Fe4Al3Si (space group I4/mmm), (112) surface
functional: DFT (r2SCAN)
γ$_{surf}$: 1.9 J/m²

LaTb$_{2}$Se$_{4}$ (space group #63)
functional: r2SCAN+rVV10
K$_{0}$: 69 GPa